formula, space group, theory, states at Fermi level with spin-orbit coupling [per eV per atom]
Ba6Ir2Au, "P-31m, trigonal", r²SCAN, 0.62